According to DFT (PBE), 2H-AlN (+2% [0001] uniaxial strain, lateral dimensions fixed) has a mean distance to the nearest neighbour of 1.911 Å, a shortest distance from Al to its first shell of neighbours of 1.911 Å and a longest distance from Al to its first shell of neighbours of 1.935 Å.
At the r2SCAN meta-GGA level, Cu8HfSc3 in R3m (keeping the Sc3HfIr8 lattice) shows a mean distance to the nearest neighbour of 2.693 Å and a mean distance from the Cu site to its 6 nearest neighbours of 2.601 Å.
According to DFT (PBE), CdMg14Sb in P-6m2 (remark: doubtful: the k-mesh, or the interpolation on it, may be too coarse) has a mean distance to the nearest neighbour of 3.150 Å, a lattice constant a of 6.391 Å and a lattice constant c of 10.28 Å.
According to DFT-LDA, CrO6W in P6/mmm (keeping the WMoO6 lattice) (remark: doubtful) has a mean distance to the nearest neighbour of 1.870 Å and a mean distance from the Cr site to its 6 nearest neighbours of 1.864 Å.
At the DFT (PBEsol) level, Al3PAs2 in P3m1 (+1% biaxial strain in the (0001) plane, other dimensions held) shows a mean distance to the nearest neighbour of 2.427 Å, a shortest distance from P to its first shell of neighbours of 2.380 Å and a longest distance from P to its first shell of neighbours of 2.426 Å.
According to DFT (PBEsol), a sheet of SnSSe (on the lattice of PtSSe) has a mean distance to the nearest neighbour of 2.590 Å, a height between the outermost atoms of 3.296 Å and a mean distance from the Sn site to its 6 nearest neighbours of 2.611 Å.
According to DFT (PBEsol), AlO3Y in Imma ((001) in-plane biaxial strain of +2%, no out-of-plane cell relaxation) has a mean distance to the nearest neighbour of 1.979 Å, a shortest distance from Al to its first shell of neighbours of 1.906 Å and a longest distance from Al to its first shell of neighbours of 1.954 Å.
At the DFT-LDA level, CuSbCl4 in P2/m (on the lattice of CuSbBr4) shows a mean distance to the nearest neighbour of 2.596 Å and a mean distance from the Cl site to its 3 nearest neighbours of 2.661 Å.
At the DFT (PBEsol) level, TiWRu2 in P4/mmm (+3% biaxial strain in the (001) plane, other dimensions held) shows a mean distance to the nearest neighbour of 2.676 Å, a shortest distance from W to its first shell of neighbours of 2.766 Å and a longest distance from W to its first shell of neighbours of 3.274 Å.
At the DFT (PBEsol) level, Ba2MnSb4V in I-4m2 ((001) in-plane biaxial strain of +3%, no out-of-plane cell relaxation) (remark: not the ground state) shows a mean distance to the nearest neighbour of 3.014 Å, a shortest distance from Ba to its first shell of neighbours of 3.537 Å and a longest distance from Ba to its first shell of neighbours of 3.656 Å.
At the r2SCAN meta-GGA level, Au3Ba2LaO7 in Pmmm (keeping the Ba2LaCu3O7 lattice) shows a mean distance to the nearest neighbour of 2.126 Å and a mean distance from the Au site to its first shell of neighbours of 2.023 Å.
At the DFT (PBEsol) level, As2CrKS7 in C2 ((001) in-plane biaxial strain of +2.4%, no out-of-plane cell relaxation) shows a mean distance to the nearest neighbour of 2.315 Å, a shortest distance from S to its first shell of neighbours of 2.174 Å and a longest distance from S to its first shell of neighbours of 2.404 Å.
At the DFT (PBEsol) level, a 2D sheet of MoTe6W2 shows a mean distance to the nearest neighbour of 2.712 Å, a height between the outermost atoms of 3.623 Å, a lattice constant a of 3.500 Å, a lattice constant b of 18.19 Å and a mean distance from the Te site to its 3 nearest neighbours of 2.713 Å.
At the r2SCAN meta-GGA level, AlRuTaTi in P4mm (keeping the TiTaRuCo lattice) shows a mean distance to the nearest neighbour of 2.617 Å and a mean distance from the Al site to its 14 nearest neighbours of 2.858 Å.
According to DFT (PBEsol), Ga3AlAs4 in P3m1 (+1.5% biaxial strain in the (0001) plane, other dimensions held) has a mean distance to the nearest neighbour of 2.485 Å, a shortest distance from Al to its first shell of neighbours of 2.482 Å and a longest distance from Al to its first shell of neighbours of 2.486 Å.
According to DFT (PBE), Mg2STe2Zn in P3m1 (keeping the Cd2ZnSTe2 lattice) has a mean distance to the nearest neighbour of 2.642 Å and a mean distance from the Mg site to its 4 nearest neighbours of 2.756 Å.